DFT results

r²SCAN+rVV10 run on PbS (lead sulfide) (space group No. 176) finished: mean net atomic charge of Pb from Bader analysis = 1.00 e, mean net atomic charge of S from Bader analysis = -1.00 e
DFT (r2SCAN) run on Ag3TeS (space group No. 2) finished: EFG tensor eigenvalue V_zz for Te = -19.3 ×10²¹ V/m², quadrupole asymmetry parameter for tellurium = 0.61, EFG tensor eigenvalue V_zz for S = 4.83 ×10²¹ V/m², quadrupole asymmetry parameter for sulfur = 0.74, magnitude of e²qQ/h at the S site = 8.10 MHz, highest S NQR frequency = 4.40 MHz
DFT (r2SCAN) run on Ni9RuGa2 (space group P4/mmm) finished: mean local plus induced spin moment per Ru atom = 1.67 μ_B
DFT (r2SCAN) run on MgVRuIr (space group F-43m) finished: interband contribution to ε_2 at 0.5 eV = 20, interband contribution to ε_2 at 0.75 eV = 20, interband contribution to ε_2 at 1 eV = 25, interband contribution to ε_2 at 1.25 eV = 33, interband contribution to ε_2 at 1.5 eV = 47, interband contribution to ε_2 at 2 eV = 53
DFT (r2SCAN) run on Pt2NiSc2 (space group No. 71) finished: mean Sc Bader volume = 10.8 Å3, mean Ni Bader volume = 15.6 Å3, mean Pt Bader volume = 24.7 Å3
DFT (r2SCAN) run on Al3Zn8Ba3 (space group No. 71) finished: optical reflectivity R at 450 nm = 61 %, optical reflectivity R at 550 nm = 64 %, optical reflectivity R at 633 nm = 61 %, optical reflectivity R at 650 nm = 61 %
r²SCAN+rVV10 run on RbCsSe5 (space group No. 8) finished: d_NN(Se–Se) = 2.36 angstrom, shortest Rb–Se bond length = 3.54 angstrom, shortest Cs–Se bond length = 3.56 angstrom
r²SCAN+U run on Mn2CaRb3F9 (space group No. 164) finished: mean local plus induced spin moment per Mn atom = 5 μ_B